DFT results

formula, symmetry, functional, remark, result
CsAlC2S6, "R-3, #148", DFT-PBEsol, doubtful, static k value 10.3
IrIn2, "Fm-3m, #225", DFT-PBEsol, -, elastic-constant Debye temperature TD 216.0 K